Simulation summary

When the gas-phase reaction Ge(thd)2 → Ge(thd) + thd (thd: 2,2,6,6-tetramethyl-3,5-heptanedionato) is calculated with PBE0-D3(BJ), the shortest Ge-O distance to the leaving ligand in the reactant is 1.946 Å, the longest Ge-O distance to the leaving ligand in the reactant is 2.158 Å, the total Wiberg-Mayer bond order to the leaving ligand is 0.92, the Bader charge on the leaving ligand in the reactant is -0.71 e and the electronic dissociation energy to unrelaxed fragments is 422 kJ/mol.

We ran PBE0-D3(BJ) on the gas-phase reaction GeCl3(hfac) → GeCl3 + hfac (hfac: hexafluoroacetylacetonato) and found that its shortest Ge-O distance to the leaving ligand in the reactant is 1.794 Å, its longest Ge-O distance to the leaving ligand in the reactant is 2.699 Å, its total Wiberg-Mayer bond order to the leaving ligand is 0.72, its relaxed force constant of the bond that breaks is 211 N/m, its Bader charge on the leaving ligand in the reactant is -0.68 e and its electronic dissociation energy to unrelaxed fragments is 334 kJ/mol.